Computed values

We ran r²SCAN+rVV10 on the (001) surface of NbPt6Ni2 (space group C2/m) (11.5 Å film) and found that its surface energy is 2.48 J/m^2.
We ran r²SCAN+rVV10 on a (100) slab of BaCuAlSi2 (space group I-4m2, No. 119) (6.5 Å thin film) and found that its work function is 3.70 eV.
When the Pb_Al defect (site 3 of 3) in Al4CO4 (space group Cmc2_1, No. 36) (3.12% Pb-doped) is calculated with DD-r²SCANH, the calculated E_gap (HOMO-LUMO) is 3.304 eV, the total magnetic moment per cell is 1 Bohr magnetons and the largest on-site spin moment is 0.260 Bohr magnetons.
When KNaLiAu3P2 (space group R3m, No. 160) is calculated with OFR2, the atomic volume is 21.7 A^3/atom.
We ran r²SCAN+rVV10 on the V_Mg^{0} defect in MgMoFe4 (space group F-43m, No. 216) (24 atoms/cell) (remark: doubtful) and found that its average DOS within approximately ±0.4 eV of the Fermi level is 0.651 states/eV per atom, its DOS spin polarization near E_F is 8.44 %, its total magnetic moment per cell is 29.93 Bohr magnetons and its largest on-site spin moment is 2.529 Bohr magnetons.
We ran DFT (r2SCAN) on Hf3RuCu2 (space group P4/mmm) and found that its average DOS within approximately ±0.4 eV of the Fermi level is 0.771 states/eV per atom.
When the B_i^{0} defect in Au3Cu13 (space group Amm2, No. 38) (supercell of 32 atoms, under gold-rich conditions) is calculated with DFT-PBEsol, the formation enthalpy is 1.55 eV.
We ran r²SCAN+D3(BJ)-ATM+SOC on Sc3SiSe2 (space group Immm, No. 71) and found that its average DOS within approximately ±0.2 eV of the Fermi level is 0.322 states/eV per atom.
We ran WC on a (100) slab of FeCo5Ni2 (space group I4/mmm, No. 139) (8.7 Å thin film) (remark: doubtful: it includes the strain energy of another functional's geometry) and found that its surface energy is 3.16 J/m^2.
We ran DFT-PBEsol on a (11-20) slab of Sr2AsCl (space group R-3m, No. 166) (11.1 Å thin film) and found that its electron affinity is 2.75 eV.
We ran r²SCAN+rVV10 on the Fe_Sn defect in Sr2SnO4 (space group P4_2/ncm, No. 138) (substitution level 1/4) and found that its energy of substitution is 1.42 eV.
We ran vdW-DF3-opt2 on a (11-20) slab of NaYSSe (space group R3m, No. 160) (8.0 Å thin film) and found that its electron affinity is 2.99 eV.
We ran DFT-PBEsol on a (10-10)-oriented slab of TaPd3 (thickness ≈ 14 Å, indexed as {10-10} in the underlying hexagonal cell, Ni substituted for the outermost Pd) and found that its average DOS within approximately ±0.2 eV of the Fermi level is 0.591 states/eV per atom.
We ran DFT (r2SCAN) on a (10-11) slab of Rh2ZnSn4 (space group R-3m, No. 166) (11.1 Å thin film) (remark: doubtful) and found that its average DOS within approximately ±0.2 eV of the Fermi level is 0.510 states/eV per atom.
When the Sc_Cu defect in infinite-layer CaCuO2 (substitution level 1/8) is calculated with vdW-DF-C09 (remark: doubtful: it includes the strain energy of another functional's geometry), the energy of substitution is -5.52 eV.
We ran DFT-PBEsol on the (10-10) surface of Fe2Rh3Cu (space group P-3m1) (7.2 Å film) (remark: doubtful: the cells may differ in a second way, such as a distortion that only some of them made, so their differences needn't come from the stated change) and found that its surface energy is 2.42 J/m^2.